{"formula": "HfZrO4", "sg": "P-4m2", "case": "+2.4% biaxial strain in the (001) plane", "xc": "HSE06+D3(BJ)", "theoretical smallest direct gap [eV]": 5.572}